DFT results

Formula & System & Functional & Remark & Segregation energy at the most stable site, relative to a substitutional site in bulk WSi₂ (negative = favorable segregation) [eV] \\
\hline
Ti substituting for W at the coincidence interface of tetragonal WSi₂(110) with N-terminated TiN(111) & Γ = 1/0.71 atoms/nm², 4:9 interface supercell, twisted by 0.2°, TiN lattice strained 1.2% and 0.4% & RPBE & not checked against measurements; an idealized interface, with no sites tried inside the TiN & -1.96 \\
WSi₂ (C11b), (103)[010] symmetric tilt GB, Ti on Si site & one impurity atom per 1.00 nm² & DFT-PBEsol & not checked against measurements & -1.57 \\